DFT results

Formula	Symmetry	Case	Theory	Remark	Calculated bandgap energy [eV]
Hg4MgTe5	I-4m2, No. 119	-	PBE	doubtful: so small a gap may close between the k-points	0.06
RuSeTe	Pmn21, No. 31	(100) face, 9.9 Å thick	HSE06	doubtful: the step to a band edge, which was taken from another method's bands, may not hold here	0.74
Sn2Pt2S3Se5	-	sheet	PBE	-	1.44
Ge3N8Si2Sn	Pm, No. 6	-	PBEsol	-	2.21
Al2As2GaP	P3m1, No. 156	(11-20) face, 5.9 Å thick	HSE06@PBE	-	0.96
Ge2N4Si	P21/m, No. 11	(010) face, 4.5 Å thick	PBE0@PBE	-	2.40
Al3As2Sb	Imm2	(100) surface, 6.2 Å film	HSE06	-	0.71
C3Nb4V2	C2/m, No. 12	-	PBE	-	0.00
AgAlF6KRb	F-43m, No. 216	-	r2SCAN+D3(BJ)	-	3.74
GeMg3N6Si2	P31m, No. 157	-	PBEsol	-	0.91
Ga2NP	Pmn21	(100) surface, 7.0 Å film	HSE06	-	2.95
L12-ordered AgAu3	-	(111) face, 4.7 Å thick	r2SCAN	-	0.00